DFT results

GGA-PBEsol gives Au2PtIn in #139 an elastic modulus C13 of 143.4 GPa, an elastic modulus C33 of 180.0 GPa, an elastic modulus C44 of 21.50 GPa, an unscreened plasma energy averaged over polarisation directions of 7.014 eV, a Drude ħω_p (ab-plane component) of 6.926 eV and a ħω_p,c of 7.187 eV.
PET-OMat-S (machine-learned potential) predicts that cubic Mn2RuSn in #216 has a ΔHf of 0.02 eV atom⁻¹.
rVV10 predicts that Sn3O2I2 in #12 has a wavenumber of the lowest-lying optical phonon at the Brillouin zone centre (negative if imaginary) of -145.8 cm⁻¹.
HSE06 gives BaPtAs in P-6m2 a wavenumber of the lowest-lying optical phonon at the Brillouin zone centre (negative if imaginary) of 69.47 cm⁻¹.